First-principles data

r2SCAN run on CsO₃Cl (R3m) finished: lattice constant a = 6.415 Å, lattice constant c = 8.177 Å [experiment: a = 6.424, c = 8.254 Å]